Computed values

HSE06 hybrid DFT gives Na2Pd3O4 (No. 71) a calculated band gap E_g of 2.0 eV.
r²SCAN+rVV10, averaged at 300 K predicts that InSeBr (No. 160) has an avg. m_h* of 1.24 m_0.
r²SCAN with spin-orbit coupling predicts that KBiSe2 (R-3m) (temperature: 300, doping: 20) has a transport effective mass of electrons for n = 10²⁰ cm⁻³ at room temperature of 0.36 m_0, a (S²σ)_max for electron doping (CRTA, τ = 10 fs, T = 300 K) of 3.4 μW/(cm K²), a maximum n-type power factor along the best axis at room temperature (τ = 10 fs) of 5.0 μW/(cm K²), a p-type conductivity mass at room temperature and a doping level of 10²⁰ cm⁻³ of 1.57 m_0, a peak thermoelectric power factor (PF) for holes at room temperature with a constant relaxation time of 10 fs of 49.9 μW/(cm K²) and a maximum p-type power factor along the best axis at room temperature (τ = 10 fs) of 73.2 μW/(cm K²).
r2SCAN meta-GGA predicts that LaMgSbAs (No. 129) has an average volume per atom of 26 Å^3/atom.